First-principles data

| formula | symmetry | case | functional | result | experimental value |
|---|---|---|---|---|---|
| ordered Hf0.25Zr0.75O2 | No. 115 | (001) biaxial strain, ε = +0.5% | PBEsol | a 3.596 Å; length of lattice vector c 10.31 Å; density ρ 7.228 g/cc; mean nearest-neighbor separation 2.077 Å; smallest first-neighbour distance of oxygen 2.069 Å; maximum first-shell bond length around oxygen 2.080 Å | - |
| InGa2P3 | No. 8 | under uniaxial strain of +0.75% in the [100] direction | PBEsol | a 14.72 Å; cell parameter along the b axis 3.927 Å; length of lattice vector c 9.423 Å; density ρ 4.399 g/cc; mean nearest-neighbor separation 2.385 Å; smallest first-neighbour distance of gallium 2.346 Å | - |
| ordered Sc0.5In0.25Ga0.125Al0.125N | No. 8 | - | PBEsol | a 20.42 Å; cell parameter along the b axis 3.154 Å; length of lattice vector c 5.475 Å; density ρ 5.845 g/cc; mean nearest-neighbor separation 2.177 Å; conventional unit-cell parameter β 94.91 deg | - |
| Cd2InGa3O8 | R-3m | - | PBEsol | a 6.133 Å; length of lattice vector c 15.55 Å; density ρ 6.655 g/cc; mean nearest-neighbor separation 2.046 Å; smallest first-neighbour distance of cadmium 2.157 Å; maximum first-shell bond length around cadmium 2.174 Å | - |
| Mg2PtPb | P63/mmc | - | PBEsol | a 4.726 Å; length of lattice vector c 8.427 Å; density ρ 9.185 g/cc; mean nearest-neighbor separation 2.727 Å; smallest first-neighbour distance of magnesium 2.726 Å; maximum first-shell bond length around magnesium 3.108 Å | - |
| B2NAs | No. 115 | under uniaxial strain of -1% in the [001] direction | PBE | a 3.005 Å; length of lattice vector c 4.263 Å; density ρ 4.771 g/cc; mean nearest-neighbor separation 1.785 Å; smallest first-neighbour distance of nitrogen 1.719 Å; maximum first-shell bond length around nitrogen 1.719 Å | - |
| K2NiF4-type potassium tetrafluoromanganate(II) | - | under uniaxial strain of +1.5% in the [110] direction | PBEsol | a 4.193 Å; length of lattice vector c 13.07 Å; density ρ 3.024 g/cc; mean nearest-neighbor separation 2.225 Å; smallest first-neighbour distance of manganese 2.090 Å; maximum first-shell bond length around manganese 2.096 Å | unstrained K2MnF4 (K2NiF4 type, I4/mmm): density = 3 g/cm³ (pycnometry); unstrained K2MnF4 (K2NiF4 type, tetragonal, I4/mmm): a = 4.166, c = 13.217 Å (single crystal, 298 K, X-ray diffraction) |
| ordered Ge0.25Si0.75O2 | No. 5 | - | PBE | a 7.194 Å; cell parameter along the b axis 7.190 Å; length of lattice vector c 7.095 Å; density ρ 2.578 g/cc; mean nearest-neighbor separation 1.639 Å; conventional unit-cell parameter β 90.29 deg | - |
| MoReTe4 | No. 187 | P = 6 GPa | rev-vdW-DF2 | a 3.453 Å; length of lattice vector c 13.21 Å; density ρ 9.651 g/cc; mean nearest-neighbor separation 2.703 Å; smallest first-neighbour distance of molybdenum 2.709 Å; maximum first-shell bond length around molybdenum 2.709 Å | - |
| Cu2FeSiTe4 | Fmm2 | -0.8% biaxial strain in the (001) plane | PBEsol | a 8.243 Å; cell parameter along the b axis 8.268 Å; length of lattice vector c 11.82 Å; density ρ 5.947 g/cc; mean nearest-neighbor separation 2.531 Å; smallest first-neighbour distance of copper 2.523 Å | - |
| Mg4H7F | No. 38 | under uniaxial strain of -1% in the [010] direction | PBEsol | a 6.043 Å; cell parameter along the b axis 6.267 Å; length of lattice vector c 6.393 Å; density ρ 1.691 g/cc; mean nearest-neighbor separation 1.923 Å; smallest first-neighbour distance of hydrogen 1.907 Å | - |
| ordered W0.25Mo0.75N | No. 187 | - | LDA | a 2.825 Å; length of lattice vector c 11.29 Å; density ρ 11.23 g/cc; mean nearest-neighbor separation 2.135 Å; smallest first-neighbour distance of tungsten 2.117 Å; maximum first-shell bond length around tungsten 2.117 Å | - |
| K2GaBO4 | No. 216 | P = 2.5 GPa | r2SCAN | a 7.498 Å; density ρ 3.509 g/cc; mean nearest-neighbor separation 1.915 Å; smallest first-neighbour distance of oxygen 1.462 Å; maximum first-shell bond length around oxygen 1.462 Å; volume change -1.930 % | - |
| MoAg | No. 123 | - | PBEsol | a 2.642 Å; length of lattice vector c 4.496 Å; density ρ 10.78 g/cc; mean nearest-neighbor separation 2.642 Å; smallest first-neighbour distance of molybdenum 2.642 Å; maximum first-shell bond length around molybdenum 2.923 Å | - |
| Co20Zn3C6 | No. 225 | - | PBE | a 10.36 Å | - |
| MoSn2S6 | C2/m | -3.6% biaxial strain in the (001) plane | rev-vdW-DF2 | a 12.56 Å; cell parameter along the b axis 3.403 Å; length of lattice vector c 8.761 Å; density ρ 4.744 g/cc; mean nearest-neighbor separation 2.469 Å; smallest first-neighbour distance of tin 2.523 Å | - |